{"compound": "rhombohedral potassium hexafluoroiodate(V)", "space_group": "R-3, #148", "method": "LDA", "CBM effective mass [mₑ]": 2.55}
{"compound": "trigonal CsSrBiBr₆", "space_group": "P312, #149", "system": "+1.6% equibiaxial strain in (11-20), other strain components zero", "method": "r²SCAN", "frequency of the lowest Γ-point optical mode (negative values denote imaginary frequencies) [1/cm]": 18.21, "orientationally averaged electronic relative permittivity ε_r,∞": 2.825, "mean long-wavelength refractive index": 1.681}
{"compound": "trigonal palladium(IV) oxide", "space_group": "P-3m1, #164", "method": "rev-vdW-DF2", "frequency of the lowest Γ-point optical mode (negative values denote imaginary frequencies) [1/cm]": 481.2, "lattice thermal conductivity at room temperature, averaged over x, y and z [W/m·K]": 186.5, "lattice thermal conductivity perpendicular to the c axis at room temperature [W/m·K]": 277.5, "κ_l,avg (300 K, no isotope scattering) [W/m·K]": 226.3}
{"compound": "tetragonal K₄GaBr₅", "space_group": "I4, #79", "system": "+1% isotropic strain within the (001) plane", "method": "r²SCAN", "remark": "without LO-TO splitting", "highest optical phonon frequency at Γ [1/cm]": 128}